We ran r2SCAN+rVV10 on rev-vdW-DF2 geometries on an ordered monolayer of the carboxylic acid C11H5F17O2 (R-COOH → RCOO* + H*, R = 1H,1H,2H,2H-perfluorodecyl, H* on a surface anion) on bare monoclinic HfO2(-111) (remark: not checked against measurements; a small difference, which magnifies errors) and found that its reaction energy per added molecule (on going from 2.29 to 3.44 per nm², negative if favourable) is -2.9 eV.
When an inhibitor layer of 1,3-diisopropylimidazol-2-ylidene (bound by IiPr → IiPr*) on amorphous Al2O3 with 7.2 OH per nm² (1.11 nm² cell) is calculated with ωB97M-V//r2SCAN+rVV10 (remark: r2SCAN+rVV10 missed its lab check on layers' densities and losses; one more molecule would fit; one patch of a glass that a learned potential made; the slab has a lower form), the reaction energy per added molecule (from 0 to 0.9 per nm²) is -2.10 eV and the reaction energy per added molecule (from 0.9 to 1.8 per nm²) is -0.77 eV.
We ran r2SCAN+rVV10 on an inhibitor layer of butanal (bound by butanal + H* → C4H9O*) on β-Si3N4(0001) with 6.0 OH and 6.0 NH per nm² (1.50 nm² cell) (remark: this method missed its lab check on layers' densities and losses; the slab has a lower form; this layer may not form) and found that its reaction energy per added molecule (from 0 to 0.7 per nm²) is -0.89 eV, its reaction energy per added molecule (from 0.7 to 1.3 per nm²) is -0.91 eV, its reaction energy per added molecule (from 1.3 to 2 per nm²) is -0.93 eV, its reaction energy per added molecule (from 2 to 2.7 per nm²) is -0.73 eV, its reaction energy per added molecule (from 2.7 to 3.3 per nm²) is -0.61 eV and its reaction energy per added molecule (from 3.3 to 4 per nm²) is -0.57 eV.
We ran optB88-vdW on rev-vdW-DF2 geometries on an ordered monolayer of the alkyne C20H38 (R-C≡CH → RCC* + ½ H2, R = octadecyl) on bare W(110) substrate (remark: not checked against measurements; a small difference, which magnifies errors) and found that its reaction energy per added molecule (on going from 3.54 to 4.04 per nm², negative if favourable) is -3.9 eV and its reaction energy per added molecule (on going from 4.04 to 4.72 per nm², negative if favourable) is -6.3 eV.
We ran rev-vdW-DF2//r2SCAN+rVV10 on an inhibitor layer of diethyl disulfide (bound by Et2S2 → 2 C2H5S*) on bare Ru(0001) (1.57 nm² cell) (remark: r2SCAN+rVV10 missed its lab check on layers' densities and losses) and found that its reaction energy per added molecule (from 0 to 0.6 per nm²) is -4.95 eV, its reaction energy per added molecule (from 0.6 to 1.3 per nm²) is -4.66 eV, its reaction energy per added molecule (from 1.3 to 1.9 per nm²) is -4.53 eV, its reaction energy per added molecule (from 1.9 to 2.5 per nm²) is -3.72 eV and its reaction energy per added molecule (from 2.5 to 3.2 per nm²) is -1.92 eV.
We ran optB88-vdW//r2SCAN+rVV10 on an inhibitor layer of trimethylamine (bound by NMe3 → C3H8N* + ½ H2) on clean copper (111) surface (surface cell area 1.48 nm²) (remark: r2SCAN+rVV10 missed its lab check on layers' densities and losses; this layer may not form) and found that its reaction energy per added molecule (from 0 to 0.7 per nm²) is 0.18 eV, its reaction energy per added molecule (from 0.7 to 1.3 per nm²) is 0.29 eV and its reaction energy per added molecule (from 1.3 to 2 per nm²) is 0.23 eV.
We ran r2SCAN+rVV10 on an inhibitor layer of hexamethyldisilazane (bound by SiMe3(NHSiMe3) → Si2C6H18N* + ½ H2) on bare TiN(100) (1.78 nm² cell) (remark: this method missed its lab check on layers' densities and losses; its electronic state is in doubt) and found that its reaction energy per added molecule (from 0 to 0.6 per nm²) is -1.01 eV, its reaction energy per added molecule (from 0.6 to 1.1 per nm²) is -1.23 eV, its reaction energy per added molecule (from 1.1 to 1.7 per nm²) is -1.33 eV and its reaction energy per added molecule (from 1.7 to 2.2 per nm²) is 1.48 eV.
We ran rev-vdW-DF2//r2SCAN+rVV10 on an inhibitor layer of HCOOH (bound by HCOOH + OH* → CHO2* + H2O) on amorphous SiO₂ with 4.1×10¹⁴ OH/cm² (surface cell area 1.45 nm²) (remark: r2SCAN+rVV10 missed its lab check on layers' densities and losses; one patch of a glass that a learned potential made; the full layer is unfavourable at 200 °C and 100 Pa; the slab has a lower form) and found that its reaction energy per added molecule (from 3.4 to 4.1 per nm²) is 0.50 eV.
We ran r2SCAN+rVV10 on rev-vdW-DF2 geometries on an ordered monolayer of the phosphonic acid C18H39O3P (R-PO(OH)2 → RPO3H* + H*, R = octadecyl, H* on a surface anion) on clean (001) surface of monoclinic WO₃ (remark: not checked against measurements; a small difference, which magnifies errors; at one density or more, protons moved, so the layer isn't quite the equation's product) and found that its reaction energy per added molecule (on going from 1.84 to 3.69 per nm², negative if favourable) is -3.5 eV.
We ran rev-vdW-DF2//r2SCAN+rVV10 on an inhibitor layer of (dimethylamino)trimethylsilane (bound by SiMe3(NMe2) + H* → SiC3H9* + C2H7N) on Ge(100)-(2×1), with one H on each dimer atom (1.28 nm² cell) (remark: r2SCAN+rVV10 missed its lab check on layers' densities and losses; this layer may not form) and found that its reaction energy per added molecule (from 0 to 0.8 per nm²) is -0.12 eV, its reaction energy per added molecule (from 0.8 to 1.6 per nm²) is -0.17 eV and its reaction energy per added molecule (from 1.6 to 2.3 per nm²) is 0.20 eV.
When an ordered monolayer of the alkene C6H12 (Si-H* + R-CH=CH2 → Si-CH2CH2R*, R = butyl) on H-capped Si(111) (every first-layer Si bearing a single H) is calculated with rev-vdW-DF2 (remark: not checked against measurements; a small difference, which magnifies errors), the reaction energy per added molecule (on going from 3.13 to 3.91 per nm², negative if favourable) is -1.8 eV and the reaction energy per added molecule (on going from 3.91 to 5.21 per nm², negative if favourable) is -0.4 eV.
When an inhibitor layer of ethanol (bound by EtOH → C2H5O* + ½ H2) on clean molybdenum (110) surface (surface cell area 1.54 nm²) is calculated with RPBE//r2SCAN+rVV10 (remark: r2SCAN+rVV10 missed its lab check on layers' densities and losses), the reaction energy per added molecule (from 0 to 0.7 per nm²) is -0.97 eV, the reaction energy per added molecule (from 0.7 to 1.3 per nm²) is -0.80 eV, the reaction energy per added molecule (from 1.3 to 2.6 per nm²) is -0.88 eV, the reaction energy per added molecule (from 2.6 to 3.3 per nm²) is -0.76 eV, the reaction energy per added molecule (from 3.3 to 4.6 per nm²) is -0.51 eV and the reaction energy per added molecule (from 4.6 to 5.2 per nm²) is 0.17 eV.